According to HSE06, Al5As2P2Sb (space group R3m, No. 160) (at 3 GPa) has a volume of 22 Å³/atom.

According to PBEsol, TaNbN2 (space group P-6) has a bulk modulus of 320 GPa.